When the etch step (*O)3SiF + PF3(g) → (*O)2SiF2 + *OPF2 (PF3 breaking the Si-O back bond) on amorphous SiO2 with a surface OH density of 4.1 nm⁻² (at the Si atom initially bonded to one F (1.58 Å) and three O (1.60, 1.61, 1.63 Å), 1.63 Å bond cleaved, 1.45 nm² surface cell) is calculated with transition-state theory on RPBE//r²SCAN+rVV10 (remark: r2SCAN+rVV10 missed its lab check on barriers; one patch of a glass that a learned potential made; one site of one small amorphous model; the reference surface relaxed to a lower form; the surface is metastable, as it has a lower form), the log10 of the rate of passage through the TS in s⁻¹ per free site from the gas-phase reactant at 1 Torr and 25 °C is -42.6, the log10 of the rate of passage through the TS in s⁻¹ per free site from the gas-phase reactant at 1 Torr and 250 °C is -24.1 and the log10 of the rate of passage through the TS in s⁻¹ per free site from the gas-phase reactant at 1 Torr and 600 °C is -14.1. When the etch step (*Si)2(*SiH)SiH + HCl(g) → (*Si)2SiHCl + *SiH2 (HCl breaking the Si-Si dimer bond; biaxially strained by +2%) on silicon (100) surface in the 2×1 reconstruction with one hydrogen atom at each end of every dimer (computational cell spanning 1.23 nm² in the surface plane) is calculated with transition-state theory on HSE06-D3(BJ)//r²SCAN+rVV10 with a ωB97M-V cluster correction (remark: r2SCAN+rVV10 missed its lab check on barriers), the log10 of the rate of passage through the TS in s⁻¹ per free site from the gas-phase reactant at 1 Torr and 25 °C is -19.9, the log10 of the rate of passage through the TS in s⁻¹ per free site from the gas-phase reactant at 1 Torr and 250 °C is -10.0, the log10 of the rate of passage through the TS in s⁻¹ per free site from the gas-phase reactant at 1 Torr and 600 °C is -4.6 and the log10 of the rate constant in s⁻¹ for reaction from the adsorbed state at 25 °C is -13.8.